Simulation summary

r²SCAN ΔSCF on r²SCAN+rVV10 geometries gives a surface Ga atom (bonded to 3 O, and to C of the adsorbate; 1.0 Å below the adsorbate-free surface's top heavy atom) beside reacted GaMe3 (split into C2H6Ga (on O) and CH3 (on Ga)) on amorphous InGaZnO4 with 6.9 OH per nm² (coverage 0.86 per nm²) (remark: its lab check passed, but had no case like this; one small patch, and a learned potential made the glass; the surface is metastable, as it has a lower form; its calibration, in a metal, may not carry over; other products may be lower) a Ga 2p3/2 BE (vs. E_vac of the adsorbate-free surface, one-point calibration to experiment) of 1121.74 eV.